Crystal; Symmetry; System; Method; Remark; Magnetization M [Bohr magnetons per atom]
C6H18Cr2N12; R-3; at 4 GPa; LDA; -; 0.16
Al2 Mn1 O6 Pb1; R3; -; PBEsol; not the ground state; 0.30
KNiSbBr2Cl4; C2; -; r2SCAN+rVV10; -; 0.22
Co1 Pt7; I4/mmm; -; r2SCAN; -; 0.50
Co2 Hf2 In1 Ir2 Zn1; P-4m2; -; r2SCAN; -; 0.16
Ba1 Fe1 O6 Rh1; P312; at 1.5 GPa; r2SCAN-L; doubtful; 0.11
Mg2CoAs2O8; P-1; -; r2SCAN; -; 0.23
Ba2RuFeS6; Fm-3m; -; PBEsol; -; 0.55
Na2 Ni1 O4 Sn1; P2/m; UUD spin structure; PBEsol; -; 0.08
Co2 Ta1; Fd-3m; at 6 GPa; HISS; -; 0.70
Co7 La3 Pd2; R-3m; using the La3Ir7Pd2 cell parameters; HSE06; doubtful: the cell isn't fully relaxed; 1.03
Cd1 Ce1 O1 P1; R-3m; using the CeZnPO cell parameters; BEEF-vdW; -; 0.25
Al3 Co1 Nb2; Cmmm; -; r2SCAN; -; 0.28
Fe3 Ga1 Mg2; R-3m; -; TPSS; -; 1.09
Dy2 Mg1 S3; P-3m1; -; HSE06; -; 1.37
Mn3ZnGe2; P6/mmm; on the lattice of Mn3SnGe2; PBEsol; -; 1.11